Formula  Symmetry  Theory  Linear dichroism of the Be K edge [Mb]  Depth of the Be K edge's first peak under the conduction band by the Bethe-Salpeter equation [eV]
Be2 S3 Zn1  Fdd2, No. 43  BSE on r²SCAN  5.25  0.5